DFT results

r2SCAN on r2SCAN+rVV10 geometries run on hydroxylated (111) surface of bixbyite-type In2O3 with a bridging OH coverage of 3.4 nm⁻², surface In atom (bonded to 5 O; 1.7 Å below the surface's top heavy atom; one of 3 alike) finished: initial-state Bader charge of In (no core hole) = 1.87 e, net Bader charge of the core-ionized indium atom, core-hole charge included = 2.28 e
r2SCAN run on a Ga dangling bond (backed by three As) with added F near the interface of Al2O3 on In0.5Ga0.5As(110), 1.1 Å into the In0.5Ga0.5As from interface 1, the upper (110) face of In0.5Ga0.5As against Al2O3 (remark: one site in one model; the site was built around H, so may be tight; a lower structure may be missing; the passivant also bonds to other atoms; not checked against measurements) finished: binding energy (positive if bound) relative to interstitial F 8.0 Å into the In0.5Ga0.5As (Fermi level at the VBM of In0.5Ga0.5As) = 2.12 eV, binding energy (positive if bound) relative to interstitial F 8.0 Å into the In0.5Ga0.5As (Fermi level at mid-gap of In0.5Ga0.5As) = 2.12 eV, binding energy (positive if bound) relative to interstitial F 8.0 Å into the In0.5Ga0.5As (Fermi level at the CBM of In0.5Ga0.5As) = 2.12 eV
transition-state theory on optB88-vdW//r2SCAN+rVV10 run on amorphous Si3N4 with 4.3 NH2 and 4.3 NH per nm², tetrakis(ethylmethylamido)hafnium adsorbed on a full inhibitor layer of acetylacetone (enol) (bound by Hacac + NH2* → C5H7O2* + NH3; 3.4 per nm²), less one molecule per cell,, 1.16 nm² cell, gas at 10 Pa (remark: not checked against measurements; crowded by its periodic images; one patch of a glass that a learned potential made; the slab has a lower form; with estimated vibrations) finished: log10(θ) at adsorption-desorption equilibrium for the intact molecule, 250 °C, reactions ignored = -4.6
PBEsol run on alpha-cobalt, rhodium on a lattice site (RhCo) (remark: the same calculation in RPBE missed its lab check) finished: relaxation volume = 4.2 Å3, strain derivative of the formation energy under tensile biaxial strain in the (001) plane = -97 meV/%, ∂E_form/∂ε for [100] uniaxial loading with free lateral relaxation, tensile strain positive = -29 meV/%
HSE06-D3(BJ)//r2SCAN+rVV10 with a CCSD(T) cluster correction run on Ge(111), with one H on each top Ge atom, etch step (*Ge)3GeH + HF(g) + H2O(g) → (*Ge)3GeF + H2(g) + H2O(g) (HF replacing H, with H2O as the proton's relay), 1.25 nm² cell (remark: not checked against measurements) finished: co-adsorption energy of the two reactant molecules (negative if bound) = -0.55 eV, reaction energy from separated reactants to separated products = -0.24 eV, final-state energy relative to the separated reactants (products still adsorbed) = -0.58 eV, total desorption energy of the two gaseous products = 0.34 eV
transition-state theory on rev-vdW-DF2//r2SCAN+rVV10 run on clean (100) surface of TiN, reaction Mo(NtBu)2(NMe2)2 → Mo(NtBu)2(NMe2)* + NMe2* (Mo(NtBu)2(NMe2)2 = bis(tert-butylimido)bis(dimethylamido)molybdenum) at a full inhibitor layer of 3-hexyne (bound by hexyne → C6H9* + ½ H2; 2.8 per nm²), less one molecule per cell,, 10 Pa gas pressure, 1.78 nm² cell (remark: not checked against measurements; from a constrained structure, not a true saddle; with estimated vibrations) finished: Arrhenius Ea of the reaction from the adsorbed state at 250 °C = 1.56 eV, lg(k/s⁻¹) for the reaction starting from the adsorbed state, 250 °C = -6.5, log₁₀ of the forward reaction rate per surface site (s⁻¹) at 250 °C, back reaction ignored = -14.5
RPBE run on interstitial O at the coincidence interface of tetragonal MoSi2(110) with Ru(0001), interfacial solute density of one atom per 1.24 nm², 7:19 surface cells in coincidence at 4.2°, ruthenium layer strained by 1.6% and 1.3% (remark: the same calculation in r2SCAN missed its lab check; an idealized interface, with no sites tried inside the Ru; the conductor would break within itself first) finished: Rice-Wang change in cleavage work per impurity atom (negative when embrittling), impurity left on the Ru side of the cleaved interface = -2.88 eV
r2SCAN run on molybdenum (space group #229), under equibiaxial tensile strain in the (111) plane, relaxed along the normal (remark: past the first instability in r2SCAN) finished: stored elastic energy when biaxially strained by 18% = 956.2 meV/atom, stored elastic energy when biaxially strained by 20% = 1119.8 meV/atom, stored elastic energy when biaxially strained by 22% = 1284.2 meV/atom, stored elastic energy when biaxially strained by 24% = 1447.9 meV/atom
r2SCAN-D4//ωB97X-D3(BJ) run on gas-phase fragmentation of Te(SH) into atomic tellurium and SH (remark: not checked against measurements) finished: bond dissociation energy (BDE) at 0 K = 2.36 eV
PBEsol on rescaled r2SCAN geometries run on titanium disilicide (space group #70), freestanding 1.7 nm thick membrane with (001) surface orientation, made, lattice parameters ordered a < b < c, thickness 8 atomic layers, top face covered with an ordered layer of adsorbed oxygen at 5.1 atoms/nm², [100] transport at 300 K (remark: not checked against measurements) finished: ballistic conductance per unit width for a Fermi level shift of -0.2 eV = 12.2 G₀/nm, ballistic conductance per unit width for a Fermi level shift of -0.1 eV = 11.8 G₀/nm, ballistic conductance per unit width for a Fermi level shift of +0.1 eV = 10.4 G₀/nm, ballistic conductance per unit width for a Fermi level shift of +0.2 eV = 10.9 G₀/nm
r2SCAN + transition-state theory with a kT/h prefactor run on an O vacancy near the interface of amorphous SiO2 on amorphous InGaZnO4 (model 2), 5.4 Å into the amorphous SiO2 from interface 1, total charge 0, reaction: Si-Si + HF → Si-F + H-Si (remark: one path at one site in one model; not checked against measurements) finished: base-10 logarithm of the zero-point-corrected forward rate in s⁻¹ at 125 °C = -10.1, base-10 logarithm of the zero-point-corrected forward rate in s⁻¹ at 400 °C = -0.5, log10 k_−1 (k_−1 in s⁻¹, reverse step, ZPE-corrected) at 125 °C = -21.8, log10 k_−1 (k_−1 in s⁻¹, reverse step, ZPE-corrected) at 400 °C = -7.4
B2GP-PLYP-D3(BJ)//ωB97X-D3(BJ) run on gaseous WCl3Br, name: bromotrichlorotungsten (remark: the singlet is spin-contaminated, so the true gap is probably about twice this) finished: singlet–triplet electronic energy gap (ES − ET) = 0.32 eV